La2IrSn4 (Amm2, orthorhombic) by r2SCAN → cell volume per atom 27.2 Å³ per atom
C16H19BrO3S (P-1) by r2SCAN+rVV10 shifted to the HSE06 gap → static refractive index n(0) 1.76, high-frequency dielectric constant 3.09, real refractive index (589 nm) 1.80, static electronic birefringence 0.288, optical birefringence at 589 nm 0.331, constringence 26
Rb2PbNpO6 (Fm-3m) by r2SCAN → Np–O nearest-neighbor distance 2.06 Å, Pb–O nearest-neighbor distance 2.20 Å, Rb–O nearest-neighbor distance 3.01 Å
In2Te2S (C2/m) by r2SCAN+rVV10 → principal component of the electric field gradient at the sulfur site -14.2 ×10²¹ V/m², η of the EFG at S 0.44, magnitude of C_Q(S) 23.8 MHz, highest-frequency S NQR line 12.3 MHz
Ag5SnSe5 (C2/m) by r2SCAN → density of states at the Fermi energy 0.40 per eV per atom
Cs3Tm(PO4)2 (P-3m1) by r2SCAN → principal component of the electric field gradient at the phosphorus site -1.74 ×10²¹ V/m², η of the EFG at P 0.00
C28H26Cu2N6S4 (P-1, triclinic) by r2SCAN+rVV10 → carbon 2p occupation number per atom 2.6, centroid of the occupied C 2p PDOS (E_VBM = 0) -6.19 eV, sulfur 3p occupation number per atom 4.4, centroid of the occupied S 3p PDOS (E_VBM = 0) -3.57 eV
C22H25NO5S (P1) by r2SCAN+rVV10 → principal component of the electric field gradient at the nitrogen site -9.23 ×10²¹ V/m², η of the EFG at N 0.29, magnitude of C_Q(N) 4.56 MHz, highest-frequency N NQR line 3.75 MHz, principal component of the electric field gradient at the sulfur site 17.6 ×10²¹ V/m², η of the EFG at S 0.89
Mg2Ag3Sn2 (Immm) by r2SCAN → resistivity × MFP, worst axis 13.3 ×10⁻¹⁶ Ω m²
orthorhombic LaS2 by r2SCAN → lanthanum 5d occupation number per atom 1.8, lanthanum 4f occupation number per atom 0.2, centroid of the occupied La 4f PDOS (E_VBM = 0) -1.86 eV, sulfur 3p occupation number per atom 4.5, centroid of the occupied S 3p PDOS (E_VBM = 0) -2.65 eV
Ca3Sc2Bi4 (C2/m, monoclinic) by r2SCAN+rVV10 → avg. Bader charge (Ca) 1.38 e, avg. Bader charge (Sc) 1.46 e, avg. Bader charge (Bi) -1.77 e
K2SnS3 (P-1, triclinic) by r2SCAN+rVV10 → energy separation between the two highest valence bands 0.01 eV
Y2Rh3Si5 (C2/c, monoclinic) by r2SCAN → elastic tensor component C11 240 GPa, elastic tensor component C12 142 GPa, elastic tensor component C13 102 GPa, elastic tensor component C22 247 GPa, elastic tensor component C23 106 GPa, elastic tensor component C33 234 GPa
TlPbMn2Cl8 (P-3) by r2SCAN+U+rVV10 shifted to the HSE06 gap → calculated absorption threshold measured from the band-gap energy 0.12 eV, threshold energy for direct absorption of 10 per micrometer 0.83 eV, α_direct at λ = 589 nm 7.6 per μm, ideal solar cell efficiency for a 0.5 μm thick absorber with direct absorption only 17.9 %
RbFe2S3 (Cmcm) by r2SCAN → maximum spin moment within an atomic sphere 3.09 μ_B, energy change from the most favourable altermagnetic order to the most favourable competing order -2.5 meV per magnetic atom
Ba4AuSi22 (Ama2, orthorhombic) by r2SCAN → avg. Bader charge (Ba) 1.29 e, avg. Bader charge (Au) -1.19 e, avg. Bader charge (Si) -0.18 e
Ca3NiIn3Ge2 (P-62m, hexagonal) by r2SCAN → enthalpy of formation -0.57 eV per atom
VCo (Pm-3m, cubic) by r2SCAN → unscreened free-carrier plasma energy ħω_p 3.53 eV, lowest volume plasmon energy E_p 16.42 eV, α_s (opaque sample) 45 %, visible light transmission (VLT) through a 10 nm film 13 %, average imaginary part of the interband relative permittivity (800–2500 nm) 24
BiPt3O8 (P63mc, hexagonal) by r2SCAN → real permittivity ε′ at 633 nm 6.1, imaginary permittivity ε″ at 633 nm 1.2
C18H14FNO4 (P21, monoclinic) by r2SCAN+rVV10 → avg. Bader charge (C) 0.31 e, avg. Bader charge (H) 0.08 e, avg. Bader charge (O) -1.17 e, avg. Bader charge (N) -1.28 e, avg. Bader charge (F) -0.70 e
YZrAu4 (P4/mmm, tetragonal) by r2SCAN → reflectivity for light of wavelength 450 nm 49 %, reflectivity for light of wavelength 550 nm 49 %, reflectivity for light of wavelength 633 nm 52 %, reflectivity for light of wavelength 650 nm 51 %
Ti5As3N (P63/mcm, hexagonal) by r2SCAN → PDOS(E_F) of titanium 3d orbitals per eV per atom of Ti 1.14, PDOS(E_F) of arsenic 4s orbitals per eV per atom of As 0.019, PDOS(E_F) of arsenic 4p orbitals per eV per atom of As 0.099, PDOS(E_F) of nitrogen 2p orbitals per eV per atom of N 0.10
Ca2LaGa3 (Cmmm, orthorhombic) by r2SCAN → σ_abs/V for a small spherical nanoparticle in water at λ = 400–700 nm 18 μm²/μm³, σ_abs/V for a small spherical nanoparticle in water at λ = 700–1350 nm 5.6 μm²/μm³
Y2Pt3Cu (P63/mmc, hexagonal) by r2SCAN → reflectivity for light of wavelength 450 nm 62 %, reflectivity for light of wavelength 550 nm 57 %, reflectivity for light of wavelength 633 nm 54 %, reflectivity for light of wavelength 650 nm 54 %